Computed values

At the r2SCAN on HSE06 geometries level, a magnesium–vacancy defect pair (Mg_Zn–V_Zn) in ZnGaInO4 [P2/m] (Ga and Zn ordered in rows, charge -1, spin 1/2, about C1 symmetry, nucleus: In with 6 O at 2.09 to 2.24 Å, 4.73 Å from the atom with the most spin) (remark: this charge is never the stable one; the isotropic part lacks core polarization) shows an isotropic part of the ¹¹⁵In hyperfine interaction of -33.4 MHz and an axial component of the ¹¹⁵In hyperfine tensor, (A∥ − a_iso)/2 of 0.98 MHz. According to DD-PBE0 on HSE06 geometries, a tin–vacancy defect pair (Sn_In–V_In) in c-In2O3 (charge -1, spin 1/2, on the In site with 6 O at a mean 2.18 Å and the In site with 6 O at a mean 2.19 Å, about C1 symmetry, nucleus: In with 6 O at 2.08 to 2.28 Å, 2.28 Å from the atom with the most spin) (remark: this charge is never the stable one; the isotropic part lacks core polarization) has an isotropic part of the ¹¹⁵In hyperfine interaction of -118 MHz and an axial component of the ¹¹⁵In hyperfine tensor, (A∥ − a_iso)/2 of -1.32 MHz.